Simulation summary

## tetragonal Zr₂CuS₄ (space group I4₁/amd), neutral missing sulfur atom, relative to the pure elements, supercell of 28 atoms
SevenNet-0 (machine-learned potential) results
ΔEf: 3.67 eV

## triclinic ordered Pt₅Se₀.₅S₃.₅ (space group P1)
GFN1-xTB (tight binding) results
electronic DOS in a window of about ±0.4 eV centered on the Fermi energy: 0.359 states/eV per atom

## (112̄0) rhombohedral MgLa₂VO₆ surface (space group R3̄), slab thickness = 8.3 Å
HSE06 results
VBM depth below vacuum: 5.43 eV

## monoclinic Sr₃Al₂As₄ (space group C2/c), titanium incorporated on the aluminum sublattice, sublattice concentration 1/8
HSE06 results
unit-cell edge length a: 13.55 Å
lattice constant b: 10.50 Å
lattice constant c: 6.873 Å
average bond length at the dopant site (4 nearest neighbors): 2.532 Å
change in average atomic volume: 0.562 %